Computed values

adsorbate-free Si$_{0.75}$Ge$_{0.25}$(001)-(2×1), reaction GeH4(g) → GeH3* + H* (dissociative adsorption) at the two atoms of one dimer (bare Si and bare Si), 2.41 nm² cell by r2SCAN+rVV10 (remark: one random arrangement of the alloy) => TS distance between the Ge and Si atoms that become bonded 2.95 Å, TS distance between the H and Si atoms that become bonded 1.59 Å, d(Ge–H) at the TS (bond cleaved) 1.82 Å, lower bound on the imaginary vibrational wavenumber of the transition state 220 cm-1
Si(001)-(2×1):H surface, apart from the reacting sites, reaction Ge2H6(g) → GeH3* + GeH3* (dissociative adsorption; GeH3 goes to the Si atom and GeH3 to the C atom) at the two atoms of one dimer (bare Si and bare C), 2.36 nm² cell by r2SCAN+rVV10 => TS distance between the Ge and Si atoms that become bonded 3.02 Å, TS distance between the Ge and C atoms that become bonded 2.33 Å, R(Ge-Ge) in the transition-state geometry, bond broken 2.59 Å, lower bound on the imaginary vibrational wavenumber of the transition state 248 cm-1
Si(001)-(2×1):H surface, apart from the reacting sites, reaction Ge2H6(g) → GeH3* + GeH3* (dissociative adsorption; GeH3 goes to the Si atom and GeH3 to the As atom) at the two atoms of one dimer (bare Si and bare As), 2.36 nm² cell by r2SCAN+rVV10 => TS distance between the Ge and Si atoms that become bonded 2.54 Å, TS distance between the Ge and As atoms that become bonded 3.76 Å, R(Ge-Ge) in the transition-state geometry, bond broken 2.57 Å, lower bound on the imaginary vibrational wavenumber of the transition state 66 cm-1
Cl-terminated Si(001)-2×1 (except at the reaction site), reaction Ge2H6(g) → Ge2H5* + H* (dissociative adsorption) at the two atoms of one dimer (bare Si and bare Si), 2.36 nm² cell by r2SCAN+rVV10 => saddle-point distance R(Ge···Si) of the bond formed in the reaction 3.07 Å, saddle-point distance R(H···Si) of the bond formed in the reaction 1.57 Å, TS bond length of the scissile Ge-H bond 1.92 Å, lower bound for the imaginary frequency ν‡ at the saddle point 207 cm-1
hydrogen-passivated Si$_{0.5}$Ge$_{0.5}$(100)-(2×1) surface with a single H on every dimer atom, reaction Ge-H* + Si2H6 → Ge-SiH3* + SiH4, 1.22 nm² cell by r2SCAN+rVV10 (remark: one random arrangement of the alloy) => Ge–Si separation at the saddle point for the bond that forms 2.55 Å, Si–H separation at the saddle point for the bond that forms 1.80 Å, d$_{TS}$(Ge–H) of the bond cleaved in the reaction 1.92 Å, lower bound on the magnitude of the imaginary vibrational frequency at the transition state 683 cm-1
clean Si(001)-(2×1) with one subsurface Sn atom just below the reaction site, reaction GeH4(g) → GeH3* + H* (dissociative adsorption) at the two atoms of one dimer (bare Si and bare Si), 2.36 nm² cell by r2SCAN+rVV10 => TS distance between the Ge and Si atoms that become bonded 2.96 Å, TS distance between the H and Si atoms that become bonded 1.58 Å, d(Ge–H) at the TS (bond cleaved) 1.86 Å, lower bound on the imaginary vibrational wavenumber of the transition state 251 cm-1
otherwise hydrogen-terminated silicon (001)-(2×1) with one phosphorus atom just below the adsorption site, reaction Ge2H6(g) → GeH3* + GeH3* (dissociative adsorption) at the two atoms of one dimer (bare Si and bare Si), 2.36 nm² cell by r2SCAN+rVV10 => distance between Ge and Si at the transition state, the shorter of two bonds the reaction forms 2.60 Å, TS bond distance Ge-Si, longer of the two bonds formed in the reaction 3.79 Å, R(Ge-Ge) in the transition-state geometry, bond broken 2.56 Å, lower bound on the imaginary vibrational wavenumber of the transition state 109 cm-1